When Ge (Fd-3m) doped with 1.85 at.% substitutional Bi (8.1×10²⁰ cm⁻³) (periodic array of neutral dopants, at the undoped r2SCAN lattice, no spin-orbit coupling, conduction band edge taken at L) is calculated with HSE06 on r²SCAN geometries (remark: this method missed its lab check; the band edge that is followed isn't the host's outermost in this method), the calculated change in the band gap on doping (between the host-like band edges) is -0.073 eV.